{"compound": "Sc2InSb", "space_group": "I-4m2", "method": "r2SCAN meta-GGA", "shear modulus [GPa]": 42.5, "elastic modulus (E) [GPa]": 107, "Poisson's ratio": 0.26, "mass density [g/cm³]": 5.96, "bulk modulus under hydrostatic loading [GPa]": 73.1, "universal anisotropy factor AU": 1.8}